DFT results

1. Y$_{3}$Ga (I-4): DFT-r2SCAN nearest-neighbour Y–Ga distance 3.05 Å
2. Sr$_{6}$Ag$_{5}$In (Immm): DFT-r2SCAN nearest-neighbour Sr–Ag distance 3.36 Å, nearest-neighbour Sr–In distance 3.42 Å
3. D024 ZrPd$_{3}$: DFT-r2SCAN shortest Pd–Pd bond length 2.77 Å, nearest-neighbour Zr–Pd distance 2.82 Å
4. LiCo8O16 (P1): r2SCAN+U nearest-neighbour Co–O distance 1.84 Å, nearest-neighbour Li–O distance 2.09 Å